Computed values

When Hf2MnNb (P4/mmm) is calculated with r2SCAN, the Curie Weiss temperature is 279 K.
When iridium-193 Mössbauer spectra of Ir2LaP (P6222) is calculated with r2SCAN, the quadrupole splitting (Ir) is 4.72 mm/s, the field gradient Vzz (Ir) is 30.0 ×10²¹ V/m² and the field gradient's asymmetry (Ir) is 0.36.
When Hf5TiFe4 (P4/mmm) is calculated with r2SCAN, the magnetisation is 0.023 T and the spin polarisation at Fermi level is -10 %.
When Al2Pd2Pt (Cmc21) is calculated with r2SCAN, the field gradient Vzz (Pt) is 9.24 ×10²¹ V/m² and the field gradient's asymmetry (Pt) is 0.62.